Calculated properties

* TiCu<sub>2</sub>Al in P4/mmm, ordering with P4/mmm symmetry, 33% of pairs unlike: BEEF-vdW net moment 0.19 μB/atom
* C<sub>6</sub>H<sub>16</sub>O<sub>14</sub> in P-1, under 2 GPa pressure: HSE06+D3 calculated smallest direct gap 7.342 eV
* Mg2CdZnS4 in P3m1, +1.2% biaxial strain in the (0001) plane: PBEsol calculated band gap 1.87 eV
* D03 trimanganese silicide, +0.5% [111] uniaxial strain: PBEsol+DMFT largest lasting moment of a d shell in the paramagnet 2.243 μB, largest instantaneous moment of a d shell 2.711 μB